Simulation summary

| compound | symmetry | case | theory | remark | average electron effective mass [mₑ] |
|---|---|---|---|---|---|
| Ba2ZrPbO6 | P4/mmm, No. 123 | lattice fixed to that of Ba2ZrTiO6 | DFT-PBEsol | - | 0.32 |
| Cs2PbSnI6 | P4/m, No. 83 | -1% (001) biaxial strain | DFT-PBEsol | - | 0.13 |
| BaCaSn2O6 | Fm-3m | - | DFT-PBE | - | 0.17 |
| AgBiO2 | C2/c, No. 15 | - | DFT-PBEsol | - | 0.47 |
| K4SnS4 | P-43m, No. 215 | - | RPBE | - | 0.46 |
| Sr2HfPbO6 | C2/m | - | DFT (LDA) | - | 0.38 |
| Mg2ZnO3 | P-3m1, No. 164 | - | DFT-PBEsol | - | 0.31 |
| GeSiO4 | Fmmm | at 6 GPa | DFT-PBE | - | 0.54 |
| Mo2SSe3 | Imm2 | -1% biaxial strain in the (010) plane | r2SCAN+D3(BJ) | - | 0.58 |
| löllingite-type ruthenium diarsenide | - | - | AM05 | - | 0.73 |
| PbZnO2 | P4/nmm, No. 129 | +3% (001) biaxial strain | DFT (LDA) | - | 0.25 |
| ordered W0.5Mo0.5S2 | - | atomically thin sheet | GLLB-SC | - | 0.41 |
| SnBiInTe4 | - | sheet, -0.75% biaxial strain in its plane | DFT-PBE | doubtful: the gap is so narrow that the bands may be inverted | 0.26 |
| LaBiAl2O6 | P4/nbm | - | DFT-PBEsol | - | 0.60 |
| CrO3 | Ama2 | -3.6% biaxial strain in the (001) plane, other dimensions held | r2SCAN+rVV10 | doubtful: the k-points may have missed a band edge, or a crossing of bands | 4.78 |
| Ge3Si3N8 | R3 | - | PBEsol+D3(BJ) | - | 0.36 |